First-principles data

Calculations on Pd<sub>2</sub>CdZn<sub>6</sub> (space group P-62m) with MACE-MPA-0 (machine-learned potential) yield a C44 of 12.03 GPa, a VRH Poisson's ratio of 0.406, a longitudinal acoustic velocity (polycrystalline average) of 3.640 km s⁻¹, a polycrystalline transverse sound velocity of 1.451 km s⁻¹ and a Debye temperature from elastic wave velocities of 195.0 K.

Calculations on NiCuTe (space group F-43m) with DFT (LDA) yield a C44 of 26.74 GPa, a VRH Poisson's ratio of 0.416, a longitudinal acoustic velocity (polycrystalline average) of 4.254 km s⁻¹, a polycrystalline transverse sound velocity of 1.616 km s⁻¹ and a Debye temperature from elastic wave velocities of 216.8 K.